Computed values

Within r2SCAN, Ta substituting for Ru in amorphous Ru₅₀Ta₅₀ (avg. over sites) (remark: this method missed its lab check; a learned potential made the glass; only 2 sites gave a value; sites were chosen for an easy hop of the host's atom) is found to have an activation energy of the vacancy hop relative to Ru's own (barrier difference less binding) of -0.21 eV.
The reaction Te (adatom) + Si (top layer) → Te (top layer) + Si (adatom) (an adatom's exchange into the top layer) on biaxially strained (+1.5%) clean Si(001)-(2×1) (2.44 nm² slab cell) was studied in HSE06-D3(BJ)//r2SCAN+rVV10 (remark: not checked against measurements; a bare dimer is flat rather than buckled in some state; on this stretched face a flat dimer may be lower), where its reaction energy equals 0.93 eV and its reaction energy (to the product, at the best site found) equals 0.54 eV.
CF₃COOH adsorbed on dehydrated a-SiO₂ with strained, exposed Si sites and a free OH density of 1.4 nm⁻² (molecular adsorption, coverage 0.69 nm⁻²) was studied in ωB97M-V//r2SCAN+rVV10 (remark: the same calculation in r2SCAN+rVV10 missed its lab check; one small patch, and a learned potential made the glass; the surface is metastable, as it has a lower form; at best metastable, as a reacted form is lower in r2SCAN+rVV10), where its adsorption energy (negative if bound) equals -0.95 eV.
Within r2SCAN+rVV10, the etch step CH3Cl(g) → CH3 (on 1 O) + Cl (on 2 Zn) (CH3Cl breaking its C-Cl bond) on clean amorphous InGaZnO₄ surface (lateral cell area of 1.16 nm²) (remark: one patch of a glass that a learned potential made) is found to have a Cl-C distance at the transition state (a bond that the reaction breaks) of 2.26 Å and a lower bound on the transition state's imaginary frequency of 417 cm-1.
A surface Mo atom (bonded to 10 Mo, and to C and S of the adsorbate; 0.1 Å above the adsorbate-free surface's top heavy atom) beside reacted COS (split into CO (on Mo) and S (on Mo)) on clean Mo(110) surface (at a coverage of 0.89/nm²) was studied in RPBE ΔSCF on r2SCAN+rVV10 geometries (remark: its lab check passed, but had no case like this; other products may be lower), where its core-level Mo 3d5/2 binding energy (from the Fermi level, calibrated to one measured line) equals 227.86 eV and its core-level Mo 3d5/2 binding-energy shift (relative to the substrate's own line) equals -0.03 eV.
The He–vacancy complex in cubic W in Im3̄m, #229 (He coordination: 14 W, includes vacancy creation, reference state: gaseous He) was studied in PBEsol on rescaled r2SCAN geometries (remark: not checked against measurements), where its solution energy (without zero-point energy) equals 4.93 eV and its solution energy (with zero-point energy from r2SCAN) equals 5.02 eV.
The reaction Al-O + HF → Al-F + H-O of one molecule with one Al-O bond in amorphous Al2O3 (at one 1.88 Å bond picked for a low transition state, with the attacked Al bonded to 5 O, and the leaving O to 3 Al at angles of 94° and 131° to the bond, with the molecule beside it, before it reacts) was studied in r2SCAN+rVV10 (remark: a learned potential made the glass; other bonds change too), where its distance from the attacked Al to the leaving O equals 2.00 Å, its distance from the attacked Al to the molecule's F equals 2.79 Å, its distance from the molecule's F to the transferred H equals 1.03 Å and its distance from the leaving O to the transferred H equals 1.44 Å.
orthorhombic K₂SrIn₇ in Cmcm, #63 (crystal structure from r²SCAN, cell edges a, b, c in order of increasing length) was studied in r2SCAN + spin-orbit coupling + Boltzmann transport with a constant mean free path (remark: the same calculation in r2SCAN missed its lab check), where its apparent carrier density from the size of the mean Hall coefficient at 295 K equals 0.889 ×10²² cm⁻³ and its Hall mobility at 295 K per nm of mean free path equals 1.54 cm²/(V s).
Within r2SCAN+rVV10//rev-vdW-DF2, the reaction CCHCHCHCO* → CCHCHCHC* + O* on Rh(111) precovered with 7.9 O per nm² (1.01 nm² cell) (remark: the same calculation in rev-vdW-DF2 missed its lab check on clean surfaces' barriers; the barrier may be too high, as the path starts above the reactants' lowest state; the layer rearranges into a higher form than its reference, and a lower one may exist; the search may have missed a lower arrangement of the layer; the slab's lower magnetic state isn't used) is found to have an energy of the transition state less that on the clean surface, both relative to the gas of 2.70 eV.
The reaction AcOH → OAc* + H* (by O-H scission; AcOH = acetic acid) on clean Pt(111) surface (lateral cell area: 1.07 nm²) was studied in rev-vdW-DF2//r2SCAN+rVV10 (remark: not checked against measurements; its electronic state is in doubt), where its reaction energy (from the separated reactants to the adsorbed products) equals -0.61 eV.
A Zn atom (neighbours O at 1.97, 2.02 and 2.07 Å; H at 1.61 Å; nearest metal Zn at 2.90 Å; 1.61 Å from the defect) at interstitial H (charge -1; as H on metal; nearest metals Zn at 1.6 Å, Zn at 1.9 Å, In at 2.9 Å, Zn at 3.0 Å and Zn at 3.0 Å) in amorphous In-Zn oxide (In:Zn = 1:3) was studied in HSE06 ΔSCF on r2SCAN geometries (remark: not checked against measurements; a learned potential made the glass; usually not the lowest form at this charge; without the cell's charged background, about 0.2 eV higher per unit of positive charge), where its core-level Zn 2p binding-energy shift (relative to its element's mean in the defect-free film) equals 0.28 eV.
Within ωB97M-V//ωB97X-D3(BJ), gaseous HfCl(OMe)2 (name: chlorodimethoxohafnium) is found to have a Hf 6s share of the extra electron's orbital in the relaxed anion of 47 %, a Hf 5d share of the extra electron's orbital in the relaxed anion of 43 %, a share of the extra electron's orbital in the relaxed anion that lies outside the free atoms' occupied shells of 7 % and a root-mean-square radius of the extra electron's orbital in the relaxed anion of 2.3 Å.
tetragonal CaGaN in P4/nmm, #129 (after r2SCAN structural relaxation) was studied in r2SCAN + Boltzmann transport with a constant mean free path (remark: this method missed its lab check; so anisotropic that a polycrystal's value can lie far from the mean), where its ordinary weak-field Hall coefficient at 295 K (negative if electron-like) (field along a) equals -8.61 ×10⁻¹⁰ m³/C, its ordinary weak-field Hall coefficient at 295 K (negative if electron-like) (field along c) equals -1.37 ×10⁻¹⁰ m³/C and its ordinary weak-field Hall coefficient at 295 K (negative if electron-like) (averaged over directions) equals -6.20 ×10⁻¹⁰ m³/C.
Within r2SCAN, an O atom (bonded to 2 In and 2 Zn; 3.60 Å from the defect) at an O vacancy (charge +2; the missing O was bonded to 2 In and 1 Ga; nearest metals In at 2.2 Å, Ga at 2.5 Å, Zn at 3.2 Å, Zn at 3.3 Å and In at 3.3 Å) in amorphous InGaZnO_x (In/Ga/Zn molar ratio 5/1/6) (remark: not checked against measurements; a learned potential made the glass; includes a lasting rearrangement of the glass; without the cell's charged background, about 0.2 eV higher per unit of positive charge; with the core hole its sign may differ) is found to have an initial-state O 1s binding-energy shift (relative to its element's mean in the defect-free film) of -0.10 eV and an initial-state O 1s binding-energy shift (relative to the same atom without the defect) of -0.12 eV.
the gas-phase reaction HfCp(NEtMe)3 → HfCp(NEtMe)2 + NEtMe was studied in ωB97M-V//PBE0-D3(BJ) (remark: not checked against measurements), where its bond dissociation enthalpy at 298 K equals 376.1 kJ/mol, its Gibbs energy of reaction at 298 K and 1 bar equals 314 kJ/mol, its Gibbs energy of reaction at 500 K and 1 bar equals 271 kJ/mol and its Gibbs energy of reaction at 700 K and 1 bar equals 229 kJ/mol.
Within r2SCAN, an In atom (neighbours O at 1.98, 2.04, 2.09 and 2.10 Å; nearest metal In at 3.06 Å; 2.56 Å from the defect) at an O vacancy (charge +1; the missing O was bonded to 4 In; nearest metals In at 2.1 Å, In at 2.2 Å, In at 2.6 Å, In at 2.6 Å and In at 3.7 Å) in amorphous InGaZnO_x (In/Ga/Zn molar ratio 3/1/1) (remark: not checked against measurements; a learned potential made the glass; the structure isn't a minimum in HSE06; it may ionize in a larger cell; this method's Ga and In couplings were 30 to 70% too small in two measured radicals; the isotropic part lacks core polarization; this form is never the stable one in HSE06) is found to have an isotropic ¹¹⁵In hyperfine coupling of 119 MHz, a principal ¹¹⁵In hyperfine value (smallest in size) of 118 MHz, a principal ¹¹⁵In hyperfine value (middle in size) of 118 MHz and a principal ¹¹⁵In hyperfine value (largest in size) of 121 MHz.
Substitutional Ag on the Hf site (Ag_Hf) in baddeleyite-type HfO₂ (ground-state configuration in each charge state) was studied in DD-r2SCAN (remark: not checked against measurements), where its relaxation volume (charge -2, Fermi level at the valence band top) equals 7.6 Å³ and its relaxation volume (charge -2, Fermi level at the conduction band bottom) equals 5.1 Å³.
A Zn atom (in C2H5Zn; bonded to C, and to As of the surface) of reacted ZnEt2 (split into C2H5Zn (on As) and C2H5 (on Ga)) on clean GaAs(110) surface (at a coverage of 0.74/nm²) was studied in r2SCAN on r2SCAN+rVV10 geometries (remark: other products may be lower), where its Bader charge of Zn (ground state) equals 0.64 e, its Bader charge of Zn (with the core hole, counting its charge) equals 1.02 e and its adsorbate's gain of Bader electrons with the core hole (which overstates the charge transfer) equals 0.45.
Cl on O's site in MgO in Fm-3m (charge +1) was studied in r2SCAN (remark: such values missed their lab check, which had only other elements; the frozen core may make Mg's shifts 10 to 20% too large), where its initial-state Mg 2p binding-energy shift from the perfect crystal (mean over 6 atoms 2.3 Å from the defect's centre) equals 0.75 eV.
[Pb(C₄H₄O₆)(H₂O)](aq) (distorted seesaw, singlet, ligand bound by 1 alcohol OH and 2 carboxyl O, protonated at alcohol O and coordinated alcohol O; ligand, in any protonation state: L-tartrate) was studied in B3LYP-D4/C-PCM with no outer waters, where its highest harmonic wavenumber equals 3824 cm-1.
CH₃CH₂CH₂(ads) → CH₃CHCH₂(ads) + H(ads) on the Ru(0001) surface was studied in RPBE//rev-vdW-DF2, where its activation barrier from the adsorbed reactant equals 0.21 eV.
Within r2SCAN-D4//ωB97X-D3(BJ), gaseous Br2 (name: bromine) (remark: not checked against measurements) is found to have a vertical electron affinity of 1.49 eV, an adiabatic electron affinity of 2.79 eV and an anion vertical detachment energy of 3.80 eV.
the gas-phase reaction InMeF2 → InF2 + Me was studied in r2SCAN-D4//PBE0-D3(BJ) (remark: not checked against measurements), where its bond dissociation enthalpy at 298 K equals 240.8 kJ/mol.
Substitutional Ti on the Ga site (Ti_Ga) in GaN (charge 0, spin 1/2, about Cs symmetry, nucleus: N with 3 Ga at 1.93 to 1.94 Å and 1 Ti at 2.01 Å, 2.01 Å from the atom with the most spin, mean of 2 alike) was studied in HSE06, where its net p spin on the atom (in its PAW sphere) equals -0.006 electrons.
The etch step (*Si)3SiF + HCl(g) → (*Si)2SiClF + *SiH (HCl breaking the Si-Si back bond) on Si(111) with one H on each top Si atom (lateral cell area of 1.15 nm²) was studied in rev-vdW-DF2//r2SCAN+rVV10 (remark: r2SCAN+rVV10 missed its lab check on barriers), where its activation barrier (from the adsorbed state) equals 1.68 eV, its transition-state energy (relative to the separated reactants) equals 1.47 eV and its reverse barrier equals 1.60 eV.
An O atom (bonded to 1 In and 2 Ga at 1.85 to 2.08 Å) (the lower in coupling of 2 such) in amorphous InGaZnO_x (In/Ga/Zn molar ratio 1/4/1) (defect-free, melt-quenched sample 2) was studied in LAK on r2SCAN geometries (remark: such values missed their lab check; a learned potential made the glass), where its quadrupole coupling C_Q of ¹⁷O equals 5.49 MHz.
Within r2SCAN+rVV10//rev-vdW-DF2, Al(C₂H₅)₃F* dissociation to Al(C₂H₅)₂F* + C₂H₅* on RuAl(100)-Al (remark: the same calculation in rev-vdW-DF2 missed its lab check; no saddle, as the path falls straight to the products; the top lies below the separated reactants or products) is found to have an energy of the proposed path's top above the adsorbed reactant of -0.16 eV.
Within HSE06, antisite N on the Al sublattice (N_Al) in AlN (charge +1, spin 1/2, about Cs symmetry, nucleus: Al with 4 N at 1.86 to 1.98 Å, 2.85 Å from the atom with the most spin, mean of 2 alike) (remark: the isotropic part lacks core polarization) is found to have a principal ²⁷Al hyperfine value (smallest in size) of 4.12 MHz, a principal ²⁷Al hyperfine value (middle in size) of 4.74 MHz and a principal ²⁷Al hyperfine value (largest in size) of 8.96 MHz.
Within HSE06, H_i in a-Ga₂O₃ (mean of the values at the individual sites) (remark: a learned potential made the glass; not checked against measurements; leaves out levels buried in the valence band, so may be too shallow; some of its traps are shallow in r2SCAN, and may ionise in a larger cell) is found to have a filled Kohn-Sham defect level relative to the conduction band minimum (charge -1, as a hydroxyl beside two trapped electrons) of -2.00 eV.
the gas-phase dissociative ionization e⁻ + TiCl(NH2)3 → Ti(NH2)3⁺ + Cl + 2 e⁻ was studied in PBE0-D3(BJ)//ωB97X-D3(BJ) (remark: not checked against measurements), where its thermochemical threshold energy at 0 K equals 10.83 eV.
A Ga atom (with a share of the trapped electrons; neighbours O at 1.86, 1.89 and 1.94 Å; nearest metal In at 2.69 Å; 1.48 Å from the defect) at an O vacancy holding one H (charge -1; as H on metal; the missing O was bonded to 1 In, 1 Ga and 2 Zn; nearest metals Ga at 1.5 Å, In at 1.9 Å, Zn at 2.2 Å, In at 3.0 Å and In at 3.6 Å) in amorphous InGaZnO_x (In/Ga/Zn molar ratio 2/1/2) was studied in HSE06 ΔSCF on r2SCAN geometries (remark: not checked against measurements; a learned potential made the glass; metals trap two of the electrons, and in HSE06 such forms are almost never as stable as charge +1; without the cell's charged background, about 0.2 eV higher per unit of positive charge), where its core-level Ga 2p binding-energy shift (relative to its element's mean in the defect-free film) equals -0.50 eV.
Within r2SCAN with HSE06 band edges, Mg at an interstitial site (Mgᵢ) in monoclinic GaAl₇N₈ in Cm, #8 (ordered compound, μi set to the pure elements) (remark: a lower state may be missing; not checked against measurements) is found to have a formation energy with Fermi level in mid gap of 4.18 eV and a most stable charge with Fermi level in mid gap of 2 e.